First-principles data

[vdW-DF-C09] copper sulfide (CuS₂) (#166) (remark: doubtful: it includes the strain energy of another functional's geometry): E_f = -0.3 eV/atom
[WC] bismuth molybdenum nitride (BiMoN₃) (#15) (remark: doubtful: it includes the strain energy of another functional's geometry): E_f = 0.1 eV/atom